Simulation summary

[r2SCAN+rVV10] TiSe3 in P21/m: average Bader charge of Ti = 1.67 e, average Bader charge of Se = -0.56 e
[r2SCAN meta-GGA] BaLa3Al2 in Pmc21: absorption cross section per particle volume (C_abs/V) for a small sphere immersed in water, 400 to 700 nm = 18 μm²/μm³, absorption cross section per particle volume (C_abs/V) for a small sphere immersed in water, 700 to 1350 nm = 4.6 μm²/μm³